Computed values

1. Zr6CuP2 in P-62m: GGA-PBEsol bulk modulus K 137 GPa
2. SnZn6O8 in No. 225: LC-ωPBE calculated smallest valence-to-conduction band gap at the same k-point 8.143 eV
3. ordered Ga0.2Al0.8P in No. 82, ε_biax = +1% in the (110) plane, all other strains zero: r²SCAN static relative permittivity 10.0
4. Cu3Sn in I4/mmm: SG4 (remark: without LO-TO splitting) ω_max(Γ) 211 cm^-1
5. InRuSc2 in No. 123, pressure: 1.5 GPa: mBEEF calculated Eg 0.00 eV
6. ZnSr2O2ClBr in No. 107: MACE-MPA-0 (machine-learned potential) (remark: without LO-TO splitting) ω_max(Γ) 456 cm^-1
7. B2 RuTi in No. 221, -4.5% [111] uniaxial strain, lateral dimensions fixed: DFT-LDA density of states within about 0.2 eV of the Fermi energy 0.264 states/eV per atom, mean Fermi velocity ⟨vF⟩ 7.771 10⁵ m/s, energy difference ΔE with respect to the unstrained lattice 37.97 meV atom⁻¹, uniaxial tensile stress (negative in compression) -20.12 GPa
8. Al3CuFe2 in No. 123, +1.5% strain applied along the [110] axis: r²SCAN (remark: doubtful: the cells may be in different spin or electronic states, so their differences needn't come from the stated change; without LO-TO splitting) ω_max(Γ) 369 cm^-1
9. Au2RbSbSe4 in No. 23, pressure: 1.5 GPa: r2SCAN+D3(BJ) calculated Eg 0.93 eV
10. Sn2AgTe3 in No. 71, +1% strain applied along the [010] axis: DFT-LDA density of states within about 0.2 eV of the Fermi energy 0.367 states/eV per atom, energy difference ΔE with respect to the unstrained lattice 1.039 meV atom⁻¹, uniaxial tensile stress (negative in compression) 1.131 GPa
11. In7N2P4As in No. 160, -1.5% strain applied along the [11-20] axis: r²SCAN energy difference ΔE with respect to the unstrained lattice 1.391 meV atom⁻¹, uniaxial tensile stress (negative in compression) -1.340 GPa
12. AlTl2AgF6 in No. 225: HSE calculated Eg 4.99 eV